First-principles data

## intermediate in the aqueous cleavage of the Ti-N bond of Ti(OOH)(OH)2-NHTi(OH)3 (a cluster model of titanium nitride in peroxide) by HF with H3O⁺, 3 further explicit waters, etchant at 1 mol/L, its parts already together, a path on which the metal first binds the new group; at this point: with the bond whole and a new group other than water on the metal
ωB97M-V/SMD//B3LYP-D4 results
Ti-N Wiberg bond order (bond to the leaving group): 0.47

## intermediate in the aqueous cleavage of the Ti-N bond of Ti(OH)3-NHTi(OH)3 (a cluster model of the oxidised surface of a nitride of Ti) by NH2OH (by its O), 3 further explicit waters, etchant at 1 mol/L, a path on which the metal first binds the new group; at this point: with the bond whole and a new group other than water on the metal
ωB97M-V/SMD//B3LYP-D4 results
Ti-N Wiberg bond order (bond to the leaving group): 0.53
intrinsic atomic orbital charge on the central Ti: 1.39 e
intrinsic atomic orbital charge on the leaving N: -0.97 e